First-principles data

Be$_{2}$BrF$_{3}$ (#5)
functional: DFT (r2SCAN)
net moment: 0.00 μB/atom

BeICl (#33)
functional: hybrid DFT (HSE06)
computed band gap: 5.76 eV

Ta$_{2}$MgPbO$_{6}$ (#146), wavelength: 633, thickness: 200
functional: PBEsol, from the optical spectrum
plasma energy of the free electrons: 1.73 eV

Sn$_{2}$CdMgO$_{6}$ (#146)
functional: DD-r2SCANH with spin-orbit coupling
excess of the least direct gap over the band gap by DD-r2SCANH: 0.11 eV

CdBaO$_{2}$ (#62)
functional: r2SCAN, averaged at 300 K
mean hole mass: 1.712 mₑ

Co$_{2}$GdB$_{6}$ (#71)
functional: DFT (r2SCAN)
lead of parallel spins over the best other order: -4 meV per magnetic atom

RuPS (P21/c)
functional: DFT (r2SCAN)
share of the lattice thermal conductivity that is tunnelling between modes at 300 K by the Boltzmann equation in r2SCAN: 0.0 %
ratio of the lattice thermal conductivity in r2SCAN at 300 K in the best direction to that in the worst: 1.2
lattice thermal conductivity in r2SCAN at 300 K in the worst direction: 36.03 W/(m K)
mean width of the phonons, as a share of their frequency, in r2SCAN at 300 K: 0.2 %
lattice thermal conductivity in its best direction at 300 K by the Boltzmann equation in r2SCAN: 42.79 W/(m K)
free path beyond which half of the heat is carried at 300 K by the Boltzmann equation in r2SCAN: 109.1 nm

KH (Pm-3m)
functional: HSE06+D3
computed band gap: 3.32 eV

WReB (Fmmm)
functional: DFT (r2SCAN)
energy of formation: -0.24 eV/atom

Lu3Ru3GeAs2 (P-62m)
functional: DFT (r2SCAN)
volume: 17.3 Å³/atom

mercurous oxide (Hg$_{2}$O) (#63)
functional: r2SCAN+rVV10
density: 12.04 g/cm³
energy above competing phases: 40 meV/atom
cohesive energy: 1.70 eV/atom

Ru$_{2}$SrAs$_{2}$ (#139)
functional: DFT (r2SCAN)
density: 7.34 g/cm³
energy above competing phases: -117 meV/atom
cohesive energy: 4.79 eV/atom
states at Fermi level: 0.33 per eV per atom

Be$_{2}$PdLi (#123)
functional: DFT (r2SCAN)
density: 4.79 g/cm³
cohesive energy: 3.49 eV/atom
states at Fermi level: 0.294 per eV per atom

ZnYRbS$_{3}$ (#63)
functional: r2SCAN+rVV10
largest Brillouin figure n⁷p²/ρv: 509.8 10⁻⁹ m² s/kg
change of the mean refractive index with pressure: 23.91 10⁻³ per GPa
largest stress-optic coefficient: 11.11 per TPa
largest acousto-optic figure of merit for longitudinal sound: 28.7 10⁻¹⁵ s³/kg

AlY$_{3}$Br$_{3}$ (#221)
functional: r2SCAN+rVV10
energy of formation: -1.36 eV/atom

NiYC (#131)
functional: DFT (r2SCAN)
density: 5.85 g/cm³
energy above competing phases: -36 meV/atom
cohesive energy: 5.94 eV/atom
states at Fermi level: 0.36 per eV per atom